Computed values

## aqueous-phase scission of the silicon–oxygen bond in Si(OH)2F-OSiH3 (a molecular model for SiO2) by the F⁻ ion, no further explicit waters, etchant at 1 mol/L, associative path
LC-ωPBE-D3(BJ)/SMD//B3LYP-D4 results
remark: this method missed its lab check; the change with temperature is unreliable; with so few waters the barrier may be far off
log10 of the per-bond transition state theory rate in s⁻¹ at 80 °C in 1 M etchant: 1.8

## hydrolytic cleavage of the indium–phosphorus bond of the InP model compound In(OH)2(H2O)-PH2 by H2O in an aqueous medium, 3 further explicit waters, in pure water, hydrolysis
DLPNO-CCSD(T)/CBS//B3LYP-D4 plus ωB97M-V/SMD solvation results
remark: this method missed its lab check; the change with temperature is unreliable; the metal has fewer neighbors than in many solids, so may react far more easily than its film; the metal may hold too few waters; ωB97M-V's barriers on metals are below measured ones
log10(k_Eyring/s⁻¹) per bond at 80 °C in pure water: -2.5
log10(k_Eyring/s⁻¹) per bond at 160 °C in pure water: -1.4

## Si–Si bond rupture by HF in an aqueous medium for silicon modeled as SiF3-SiF3, 3 further explicit waters, etchant at 1 mol/L, associative path
LC-ωPBE-D3(BJ)/SMD//B3LYP-D4 results
remark: this method missed its lab check; the change with temperature is unreliable; rough, as its top isn't a saddle
log10 of the per-bond transition state theory rate in s⁻¹ at 80 °C in 1 M etchant: -0.1

## aqueous cleavage of the Si-Si bond of SiH(OSiH3)2-SiH3 (a cluster model of silicon's native oxide) by HF with H3O⁺, 3 further explicit waters, etchant at 1 mol/L, its parts already together, associative path
r²SCAN-D4/SMD//B3LYP-D4 results
remark: this method missed its lab check; the change with temperature is unreliable
log₁₀(k_TST/s⁻¹) per bond (80 °C, [preassociated etchant] = 1 M): -7.3

## H3O⁺ acid hydrolysis of the Si-H bond in Si(SiH3)(OH)2-H in aqueous solution (Si cluster model), 3 further explicit waters, etchant at 1 mol/L, direct path with no adduct
r²SCAN-D4/SMD//B3LYP-D4 results
remark: this method missed its lab check; the change with temperature is unreliable; probably too high, as the hydronium must stay beside the bond
log10 of the per-bond transition state theory rate in s⁻¹ at 80 °C in 1 M etchant: -2.2
log10 of the per-bond transition state theory rate in s⁻¹ at 160 °C in 1 M etchant: -1.2

## aqueous Si-O bond scission in Si(NH2)(OH)2-OSiH3, a silicon oxynitride cluster, by 2 HF, 3 further explicit waters, etchant at 1 mol/L, its parts already together, associative path
r²SCAN-D4/SMD//B3LYP-D4 results
remark: this method missed its lab check; the change with temperature is unreliable; probably overstates the barrier, as another protonated group would leave first
log₁₀(k_TST/s⁻¹) per bond (80 °C, [preassociated etchant] = 1 M): 6.7

## H3PO4-promoted Si–O hydrolysis in water of Si(CH3)2F-OSiH3 (a cluster model of low-k organosilicate glass), 3 further explicit waters, etchant at 1 mol/L, associative path
PBE0-D3(BJ)/SMD//B3LYP-D4 results
remark: this method missed its lab check; the change with temperature is unreliable
log10 of the per-bond transition state theory rate in s⁻¹ at 80 °C in 1 M etchant: -1.5
log10 of the per-bond transition state theory rate in s⁻¹ at 160 °C in 1 M etchant: -0.8

## aqueous H2O2/HF oxidation of the Si-H bond, with SiH2(SiH3)-H as a cluster model of silicon, 3 further explicit waters, etchant at 1 mol/L, its parts already together, multistep oxidation
LC-ωPBE-D3(BJ)/SMD//B3LYP-D4 results
remark: this method missed its lab check; the change with temperature is unreliable
log₁₀(k_TST/s⁻¹) per bond (80 °C, [preassociated etchant] = 1 M): -11.0

## wet-etch scission of the Si-N bond in the silicon-rich nitride cluster Si(SiH3)2(NH2)-NHSiH3 by HF2⁻, 3 further explicit waters, etchant at 1 mol/L, associative path
LC-ωPBE-D3(BJ)/SMD//B3LYP-D4 results
remark: this method missed its lab check; the change with temperature is unreliable; probably overstates the barrier, as another protonated group would leave first; ωB97M-V's Si-N barriers are far below those from measured etch rates
log10 of the per-bond transition state theory rate in s⁻¹ at 80 °C in 1 M etchant: 3.9

## aq. HO2⁻ oxidation of SiF3-SiH2SiH3 (Si-Si bond, Si cluster model), 3 further explicit waters, etchant at 1 mol/L, multistep oxidation
LC-ωPBE-D3(BJ)/SMD//B3LYP-D4 results
remark: this method missed its lab check; the change with temperature is unreliable; another path, with a much lower barrier, may be taken instead
log10 of the per-bond transition state theory rate in s⁻¹ at 80 °C in 1 M etchant: 2.5

## the aqueous cleavage of the Ti-N bond of Ti(OOH)(OH)2-NHTi(OH)3 (a cluster model of titanium nitride in peroxide) by H2O2 (keeping its O-O bond), 3 further explicit waters, etchant at 1 mol/L, a path on which the metal first binds the new group
ωB97M-V/SMD//B3LYP-D4 results
remark: this method missed its lab check; the vibrations don't confirm a saddle; the metal has fewer neighbors than in many solids, so may react far more easily than its film; the metal may hold too few waters; ωB97M-V's barriers on metals are below measured ones; forms with a further bridge, which can be much lower, were left out
log10 of the per-bond transition state theory rate in s⁻¹ at 25 °C in 1 M etchant: 4.1

## Si–O scission (cluster: Si(CH3)F2-OSiH3, model for: low-k OSG, etchant: aq. OH⁻), 3 further explicit waters, etchant at 1 mol/L, associative path
LC-ωPBE-D3(BJ)/SMD//B3LYP-D4 results
remark: this method missed its lab check; the change with temperature is unreliable
log10 of the per-bond transition state theory rate in s⁻¹ at 80 °C in 1 M etchant: 4.7

## wet-chemical oxidation of the Ge-H bond in a GeH2(SiH3)-H cluster representing SiGe by aqueous ClO⁻, 3 further explicit waters, etchant at 1 mol/L, one-step oxidation
LC-ωPBE-D3(BJ)/SMD//B3LYP-D4 results
remark: this method missed its lab check; the change with temperature is unreliable; B3LYP-D4 and ωB97M-V disagree, so the saddle may be misplaced; only the oxidant's O transfer was searched, and its Cl transfer may be much faster; ωB97M-V's barriers for Ge and SiGe are far above those from measured etch rates
log10 of the per-bond transition state theory rate in s⁻¹ at 80 °C in 1 M etchant: -12.0

## Si–H bond scission by F⁻(aq) in the silicon model cluster Si(SiH3)3–H, 4 further explicit waters, etchant at 1 mol/L, associative path
ωB97M-V/C-PCM//B3LYP-D4 results
remark: this method missed its lab check; the change with temperature is unreliable
log10 of the per-bond transition state theory rate in s⁻¹ at 80 °C in 1 M etchant: -7.5

## Al–N bond cleavage in AlCl2(H2O)-NHAl(OH)2(H2O) (a cluster model of AlN) by H3PO4 in aqueous solution, 3 further explicit waters, etchant at 1 mol/L, a path on which the metal first binds the new group
ωB97M-V/C-PCM//B3LYP-D4 results
remark: this method missed its lab check; the change with temperature is unreliable; the metal has fewer neighbors than in many solids, so may react far more easily than its film; the metal may hold too few waters; ωB97M-V's barriers on metals are below measured ones; forms with a further bridge, which can be much lower, were left out
log10 of the per-bond transition state theory rate in s⁻¹ at 80 °C in 1 M etchant: 3.3
log10 of the per-bond transition state theory rate in s⁻¹ at 160 °C in 1 M etchant: 5.2

## aqueous cleavage of the Ge-Ge bond of Ge(GeH3)2(OH)-GeH3 (a cluster model of germanium) by F⁻ with NH4⁺, 3 further explicit waters, etchant at 1 mol/L, its parts already together, direct path with no adduct
ωB97M-V/C-PCM//B3LYP-D4 results
remark: this method missed its lab check; the change with temperature is unreliable; ωB97M-V's barriers for Ge and SiGe are far above those from measured etch rates
log₁₀(k_TST/s⁻¹) per bond (80 °C, [preassociated etchant] = 1 M): -7.9

## oxidation of the Si-Ge linkage of the cluster SiH3-GeH3, modelling SiGe, by aqueous CH₃COOOH in the presence of HF, 3 further explicit waters, etchant at 1 mol/L, its parts already together, one-step oxidation
LC-ωPBE-D3(BJ)/SMD//B3LYP-D4 results
remark: this method missed its lab check; the change with temperature is unreliable; ωB97M-V's barriers for Ge and SiGe are far above those from measured etch rates
log₁₀(k_TST/s⁻¹) per bond (80 °C, [preassociated etchant] = 1 M): -8.7

## oxidation by aqueous HO2⁻ of the Ge–Ge bond in germanium modeled as a GeH2(GeH3)–GeH3 cluster, no further explicit waters, etchant at 1 mol/L, one-step oxidation
PBE0-D3(BJ)/SMD//B3LYP-D4 results
remark: this method missed its lab check; the change with temperature is unreliable; with so few waters the barrier may be far off; ωB97M-V's barriers for Ge and SiGe are far above those from measured etch rates
log10 of the per-bond transition state theory rate in s⁻¹ at 80 °C in 1 M etchant: 1.0

## the aqueous cleavage of the Si-H bond of SiH-H on an edge of a ten-atom cage cut from silicon and capped with H, as on a (100) face (a cluster model of silicon) by HF with H3O⁺, 3 further explicit waters, etchant at 1 mol/L, its parts already together, direct path with no adduct
r²SCAN-D4/SMD//B3LYP-D4 results
remark: this method missed its lab check; the change with temperature is unreliable
log₁₀(k_TST/s⁻¹) per bond (80 °C, [preassociated etchant] = 1 M): -2.3

## Ge-Ge bond cleavage in GeH2(GeH3)-GeH3 (a cluster model of germanium) by OH⁻ in aqueous solution, 1 further explicit water, etchant at 1 mol/L, direct path with no adduct
r²SCAN-D4/SMD//B3LYP-D4 results
remark: this method missed its lab check; the change with temperature is unreliable; with so few waters the barrier may be far off; ωB97M-V's barriers for Ge and SiGe are far above those from measured etch rates
log10 of the per-bond transition state theory rate in s⁻¹ at 80 °C in 1 M etchant: 0.7

## Ge-Ge bond oxidation of GeH2(GeH3)-GeH3 (germanium cluster model) by H2O2 with HF in aqueous solution, 3 further explicit waters, etchant at 1 mol/L, its parts already together, one-step oxidation
PBE0-D3(BJ)/SMD//B3LYP-D4 results
remark: this method missed its lab check; the change with temperature is unreliable; B3LYP-D4 and ωB97M-V disagree, so the saddle may be misplaced; ωB97M-V's barriers for Ge and SiGe are far above those from measured etch rates
log₁₀(k_TST/s⁻¹) per bond (80 °C, [preassociated etchant] = 1 M): -9.4

## the aqueous cleavage of the Si-Si bond of SiH2(OH)-SiH3 (a cluster model of silicon) by F⁻ with NH4⁺, 3 further explicit waters, etchant at 1 mol/L, its parts already together, associative path
DLPNO-CCSD(T)/CBS//B3LYP-D4 plus ωB97M-V/SMD solvation results
remark: this method missed its lab check; the change with temperature is unreliable
log₁₀(k_TST/s⁻¹) per bond (80 °C, [preassociated etchant] = 1 M): 1.9

## Si–Ge bond cleavage in SiH(GeH3)2-GeH3 (SiGe cluster model) by OH⁻ and N(CH3)4⁺ in aqueous solution, 3 further explicit waters, etchant at 1 mol/L, its parts already together, associative path
r²SCAN-D4/SMD//B3LYP-D4 results
remark: this method missed its lab check; the change with temperature is unreliable; ωB97M-V's barriers for Ge and SiGe are far above those from measured etch rates
log₁₀(k_TST/s⁻¹) per bond (80 °C, [preassociated etchant] = 1 M): 3.6

## the aqueous oxidation of the Ga-P bond of Ga(OH)2(H2O)-PH2 (a cluster model of GaP) by H2O2, 1 further explicit water, etchant at 1 mol/L, multistep oxidation
ωB97M-V/C-PCM//B3LYP-D4 results
remark: this method missed its lab check; the change with temperature is unreliable; B3LYP-D4 and ωB97M-V disagree, so the saddle may be misplaced; probably too high, as this functional overestimates saddles with a long O-O bond; the metal has fewer neighbors than in many solids, so may react far more easily than its film; the metal may hold too few waters; ωB97M-V's barriers on metals are below measured ones
log10 of the per-bond transition state theory rate in s⁻¹ at 80 °C in 1 M etchant: -1.7

## aqueous oxidation of the Si-Si bond of SiH2-SiH2 in the ring SiH2(SiH2)5 (a cluster model of amorphous silicon) by H2O2, 3 further explicit waters, etchant at 1 mol/L, multistep oxidation
PBE0-D3(BJ)/SMD//B3LYP-D4 results
remark: this method missed its lab check; the change with temperature is unreliable
log10 of the per-bond transition state theory rate in s⁻¹ at 80 °C in 1 M etchant: -5.6

## the aqueous oxidation of the Si-Si bond of SiH2F-SiH3 (a cluster model of silicon) by H2O2 with HCl, 3 further explicit waters, etchant at 1 mol/L, its parts already together, one-step oxidation
ωB97M-V/C-PCM//B3LYP-D4 results
remark: this method missed its lab check; the change with temperature is unreliable
log₁₀(k_TST/s⁻¹) per bond (80 °C, [preassociated etchant] = 1 M): -3.7

## the aqueous oxidation of the Ge-Ge bond of GeH3-GeH3 (a cluster model of germanium) by H2O2 with HCl, 3 further explicit waters, etchant at 1 mol/L, its parts already together, one-step oxidation
PBE0-D3(BJ)/SMD//B3LYP-D4 results
remark: this method missed its lab check; the change with temperature is unreliable; ωB97M-V's barriers for Ge and SiGe are far above those from measured etch rates
log₁₀(k_TST/s⁻¹) per bond (80 °C, [preassociated etchant] = 1 M): -8.4

## Si–N bond cleavage in the silicon nitride cluster model Si(OH)2F-NHSiH3 by F⁻ with NH4⁺ in aqueous solution, 3 further explicit waters, etchant at 1 mol/L, its parts already together, associative path
PBE0-D3(BJ)/SMD//B3LYP-D4 results
remark: this method missed its lab check; the change with temperature is unreliable; ωB97M-V's Si-N barriers are far below those from measured etch rates
log₁₀(k_TST/s⁻¹) per bond (80 °C, [preassociated etchant] = 1 M): 7.1

## Si–O bond cleavage in Si(OH)2F-OSi(OH)3 (a cluster model of SiO2) by HF in aqueous solution, 2 further explicit waters, etchant at 1 mol/L, associative path
DLPNO-CCSD(T)/CBS//B3LYP-D4 plus ωB97M-V/SMD solvation results
remark: this method missed its lab check; the change with temperature is unreliable
log10 of the per-bond transition state theory rate in s⁻¹ at 80 °C in 1 M etchant: 3.3

## Si-Si bond of the silicon cluster model SiH3-SiH3 undergoing oxidation by HO2⁻ in aqueous solution, 4 further explicit waters, etchant at 1 mol/L, multistep oxidation
LC-ωPBE-D3(BJ)/SMD//B3LYP-D4 results
remark: this method missed its lab check; the change with temperature is unreliable
log10 of the per-bond transition state theory rate in s⁻¹ at 80 °C in 1 M etchant: -1.3

## Si–N bond-breaking reaction of Si(NH2)F2-NHSiH3 (a cluster representing silicon nitride) with HF and HCl in water, 3 further explicit waters, etchant at 1 mol/L, its parts already together, associative path
ωB97M-V/C-PCM//B3LYP-D4 results
remark: this method missed its lab check; the change with temperature is unreliable; probably overstates the barrier, as another protonated group would leave first; ωB97M-V's Si-N barriers are far below those from measured etch rates
log₁₀(k_TST/s⁻¹) per bond (80 °C, [preassociated etchant] = 1 M): 3.2

## the aqueous cleavage of the Si-O bond of Si(C2H5)(CH3)2-OSiH3 (a cluster model of a silylated oxide or low-k film) by water (helped by H3PO4), 3 further explicit waters, etchant at 1 mol/L, direct path with no adduct
r²SCAN-D4/SMD//B3LYP-D4 results
remark: this method missed its lab check; the change with temperature is unreliable
log10 of the per-bond transition state theory rate in s⁻¹ at 80 °C in 1 M etchant: -3.8
log10 of the per-bond transition state theory rate in s⁻¹ at 160 °C in 1 M etchant: -2.6